We ran ωB97M-V//ωB97X-D3(BJ) on the gas-phase dissociation LaMe2⁺ → LaMe + CH3⁺ (remark: not checked against measurements) and found that its dissociation energy at 0 K is 7.14 eV.
We ran HSE06 + Boltzmann transport with a constant mean free path on Heusler CuAuZn2 [Fm-3m] (r2SCAN structure) (remark: the same calculation in r2SCAN missed its lab check; the lattice has imaginary phonons at 295 K in one or more functionals) and found that its ordinary weak-field Hall coefficient at 295 K (negative if electron-like) is 0.511 ×10⁻¹⁰ m³/C.
When an extra Ru atom in borophosphosilicate glass with 3 B and 2 P per 14 Si (charge state +1, averaged over the lowest-energy site in each cell) is calculated with r2SCAN (remark: this method missed its lab check; the glass is a bond-switching model), the distance from Ru to its nearest atom is 2.20 Å.
When B on Ge's site at the intrinsic stacking fault on (111) in germanium (Ge) [Fd-3m, cubic] (q = 0, impurity together with the carrier it contributes, as at high dopant concentration) is calculated with r²SCAN (VASP), the Bader charge of B (on the site nearest the fault plane) is -0.3 e, the shortest B-Ge distance (on the site nearest the fault plane) is 2.155 Å, the displacement of B off its site (on the site nearest the fault plane) is 0.00 Å, the Bader charge of B (far from the fault) is -0.3 e, the shortest B-Ge distance (far from the fault) is 2.149 Å and the displacement of B off its site (far from the fault) is 0.00 Å.
When the (10-13)[1-210] symmetric tilt grain boundary in hcp Ru is calculated with PBEsol + Landauer transport (remark: the same calculation in r2SCAN missed its lab check), the specific resistance is 0.320 fΩ m², the mean electron reflection probability is 35.8 % and the Landauer conductance per area is 1.121 ×10¹⁵ S/m².
We ran r²SCAN on PBEsol geometries on Bi on Ir's site at the 1/2⟨110⟩ edge dislocation in Ir [Fm-3m] (Burgers vector 1/2⟨110⟩, line along ⟨112⟩, glide plane (111), one defect per 9.4 Å of line) (remark: this method missed its lab check in other metals) and found that its binding energy to the dislocation (positive if they attract) is 2.90 eV.
When monoclinic (P21/c) Hf0.5Zr0.5O2 with Ge on 6.25% of the cation sites (clamped to the polar phase's (001) plane at +3% biaxial strain, in its own lowest orientation, one quasi-random Hf15Zr15Ge2O64 cell) is calculated with r²SCAN+rVV10, the mean Born effective charge of Ge is 4.37 e, the mean Born effective charge of Hf is 5.13 e, the mean Born effective charge of Zr is 5.23 e and the mean Born effective charge of O is -2.57 e.
When Co_2 on single-layer MoSe2 (minimum-energy configuration found, non-reacted with the surface) is calculated with PBEsol (remark: the same calculation in r2SCAN+rVV10 missed its lab check; an atom lies within the surface; rests on an intact structure that is metastable against reacting with the surface; the flat form isn't level), the binding energy per atom against isolated adatoms (positive if bound) is 0.33 eV, the energy to detach one atom as an isolated adatom is 0.66 eV, the energy per atom relative to the bulk metal is 2.55 eV and the binding energy per atom against free atoms (positive if bound) is 3.27 eV.
We ran r2SCAN on La,Ga-codoped polar orthorhombic (Pca2_1) Hf0.5Zr0.5O2 with La on 3.12% and Ga on 3.12% of the cation sites and compensating vacancies on 1.56% of the O sites (no applied stress, one SQS realization with cell contents Hf15Zr15LaGaO63) (remark: not checked against measurements) and found that its mean optical permittivity is 4.85.
We ran HSE06 on r²SCAN geometries on an O atom (bonded to 1 In and 2 Ga; 3.84 Å from the defect) at interstitial H (charge +1; as a hydroxyl; nearest metals Zn at 2.5 Å, Ga at 2.7 Å, In at 2.8 Å, Zn at 2.9 Å and Zn at 3.0 Å) in InGaZnO4 in a low-density amorphous state at 5.53 g/cm³ (remark: such values missed their lab check; a learned potential made the glass) and found that its quadrupole coupling C_Q of ¹⁷O is 5.62 MHz.
We ran transition-state theory on r²SCAN+rVV10 on the reaction N-Hf(NH2)2(NMe2)* + NH3 → N-Hf(NH2)3* + HNMe2 (co-reactant's ligand exchange; following N-H* + Hf(NMe2)4 → N-Hf(NMe2)3* + HNMe2 and then N-Hf(NMe2)3* + NH3 → N-Hf(NH2)(NMe2)2* + HNMe2 and then N-Hf(NH2)(NMe2)2* + NH3 → N-Hf(NH2)2(NMe2)* + HNMe2; the grafted Hf is bonded to one N, one NH and one NH2 of the surface) on β-Si3N4(0001) bearing 6.0 NH2 groups and 6.0 NH groups per nm² (cell cross-section 1.50 nm² parallel to the surface) (remark: this method missed its lab check on barriers; the products lie above the transition state) and found that its log10 of the rate constant of crossing the barrier in s⁻¹ (from the adsorbed state, 300 °C) is 6.5 and its log10 of the rate constant of crossing the barrier in s⁻¹ (from the adsorbed state, 400 °C) is 7.5.
When H2O on unpassivated, bare Mo(110) (non-dissociative adsorption, θ = 0.89 nm⁻²) is calculated with rev-vdW-DF2 (remark: at best metastable, as a reacted form is lower in r2SCAN+rVV10), the shortest bond from adsorbate O to surface Mo is 2.30 Å.
We ran a collision-limit estimate on PBE0-D3(BJ) on the gas-phase reaction La(NHtBu)3 → La(NHtBu)2 + NHtBu (remark: not checked against measurements) and found that its log10 of an upper bound on the high-pressure rate constant in s⁻¹ (200 °C) is -18.4, its log10 of an upper bound on the high-pressure rate constant in s⁻¹ (300 °C) is -11.5 and its log10 of an upper bound on the high-pressure rate constant in s⁻¹ (400 °C) is -6.7.
We ran r²SCAN+rVV10//rev-vdW-DF2 on the surface reaction SiH3OC(CH3)(CHC(CH3)(O))_ads → acac_ads + SiH3_ads on Cu(111) (acac: acetylacetonate) (remark: not checked against measurements; a lower, chelated state may have been missed) and found that its reaction energy (each species adsorbed separately) is -0.09 eV.
We ran LDA on anatase TiO2 with 4 Zr for Ti in 8 formula units (one quasi-random cell, stress-free, space group P21, the ideal anatase cell's axes a ≤ b) (remark: the same calculation in r2SCAN+rVV10 missed its lab check; functionals disagree on how polar it is) and found that its soft-mode frequency along a is 41 cm-1, its soft-mode frequency along b is 41 cm-1, its soft-mode frequency along c is 306 cm-1, its soft-mode share of the ionic permittivity along a is 0.21, its soft-mode share of the ionic permittivity along b is 0.21 and its soft-mode share of the ionic permittivity along c is 0.10.
When the gas-phase abstraction MoH2Cp2 + NH2 → MoHCp2 + NH3 is calculated with transition-state theory with Eckart tunneling on ωB97M-V//ωB97X-D3(BJ) (remark: not checked against measurements; overstated, as the saddle lies below the reactants), the log10 of the rate constant in cm³ molecule⁻¹ s⁻¹ (100 °C, high-pressure limit) is -11.7, the log10 of the rate constant in cm³ molecule⁻¹ s⁻¹ (200 °C, high-pressure limit) is -11.8, the log10 of the rate constant in cm³ molecule⁻¹ s⁻¹ (300 °C, high-pressure limit) is -11.9 and the log10 of the rate constant in cm³ molecule⁻¹ s⁻¹ (400 °C, high-pressure limit) is -11.9.